DFT results

## Al2O3 (R-3c), brittle cleavage parallel to the (01-12) crystallographic plane, corundum-type, cut across the 1.35 Å interlayer gap, O/O terminations
DFT-r2SCAN results
broken-bond density: 16.4 per nm²
P-wave modulus perpendicular to the plane: 447 GPa

## Al3Sc (Pm-3m), cleavage on the (110) plane, L12 structure, cut between atomic planes 1.44 Å apart, with Al and Sc outermost on one side and Al on the other
DFT-r2SCAN results
broken-bond density: 50.9 per nm²
P-wave modulus perpendicular to the plane: 209 GPa

## Cu (Fm-3m), brittle cleavage parallel to the (211) crystallographic plane, fracture between adjacent planes of atoms initially 0.73 Å apart
DFT-r2SCAN results
broken-bond density: 63.9 per nm²
P-wave modulus perpendicular to the plane: 264 GPa

## NaCl (Fm-3m), brittle cleavage parallel to the (111) crystallographic plane, cleaved between atomic layers 1.62 Å apart, one surface Na-terminated and the other Cl-terminated
DFT-r2SCAN results
broken-bond density: 22.1 per nm²
P-wave modulus perpendicular to the plane: 48 GPa

## WSi2 (I4/mmm), brittle cleavage parallel to the (110) crystallographic plane, C11b-type structure, split across a 2.27 Å interlayer gap, exposing tungsten and silicon on each face
DFT-r2SCAN results
broken-bond density: 33.9 per nm²
P-wave modulus perpendicular to the plane: 506 GPa

## NbC (Fm-3m), brittle cleavage parallel to the (111) crystallographic plane, cleaved between atomic layers 1.29 Å apart, one surface C-terminated and the other Nb-terminated
DFT-r2SCAN results
broken-bond density: 34.5 per nm²
P-wave modulus perpendicular to the plane: 552 GPa

## CaF2 (Fm-3m), brittle cleavage parallel to the (211) crystallographic plane, fluorite phase, cleavage across a 1.11 Å interlayer gap, exposing calcium and fluorine on each face
DFT-r2SCAN results
broken-bond density: 44.2 per nm²
P-wave modulus perpendicular to the plane: 146 GPa

## Ru (P63/mmc), cleavage on the (0001) plane, cut between atomic planes 2.13 Å apart
DFT-r2SCAN results
broken-bond density: 47.4 per nm²
P-wave modulus perpendicular to the plane: 683 GPa

## C (P63/mmc), brittle cleavage parallel to the (10-10) crystallographic plane, graphite-type, cut splitting one plane of atoms between the two sides
r2SCAN+rVV10 results
remark: this cut was chosen for its relaxed work, and a flat one may break fewer bonds
broken-bond density: 12.2 per nm²

## Si3N4 (P63/m), cleavage on the (11-20) plane, β-Si3N4-type structure, a cut that shares one atomic plane's atoms between the two sides, with N outermost on both sides
DFT-r2SCAN results
remark: this cut was chosen for its relaxed work, and a flat one may break fewer bonds
broken-bond density: 10.5 per nm²

## Be (P63/mmc), brittle cleavage parallel to the (10-11) crystallographic plane, fracture between adjacent planes of atoms initially 1.43 Å apart
DFT-r2SCAN results
broken-bond density: 76.0 per nm²
P-wave modulus perpendicular to the plane: 339 GPa

## TaN (P-6m2), cleavage on the (11-22) plane, WC-type structure, cut between atomic planes 1.03 Å apart, with Ta and N outermost on both sides
DFT-r2SCAN results
broken-bond density: 28.7 per nm²
P-wave modulus perpendicular to the plane: 715 GPa

## MgO (Fm-3m), brittle cleavage parallel to the (110) crystallographic plane, cleavage across an interplanar gap of 1.48 Å, exposing Mg and O atoms on each side
DFT-r2SCAN results
broken-bond density: 32.1 per nm²
P-wave modulus perpendicular to the plane: 367 GPa